Calculations on a (10-10) slab of w-AlN (d_slab = 8.1 Å) with vdW-DF-cx (remark: doubtful: it includes the strain energy of another functional's geometry) yield a specific surface energy of 2.7 J/m^2.

With DFT-PBE, we obtain for a (11-20) slab of AgIn intermetallic [P-6m2, no. 187] (d_slab = 4.9 Å) an average nearest-neighbour interatomic distance of 2.872 Å, a separation of the film's two opposite outermost atomic planes of 3.689 Å and a shortest interatomic distance of 2.828 Å.